Calculated properties

* a-Al2O3 functionalized with OH at 7.2 groups/nm², surface Al atom (bonded to 5 O, and to N of the adsorbate; 1.8 Å below the adsorbate-free surface's top heavy atom) beside intact adsorbed SiH(NMe2)3, coverage 0.90 per nm²: r2SCAN+rVV10 (remark: one small patch, and a learned potential made the glass; the surface is metastable, as it has a lower form) shortest Al–O bond 1.82 Å, maximum bond distance r_max(Al–O) 2.24 Å, d(Al–N_ads) 2.14 Å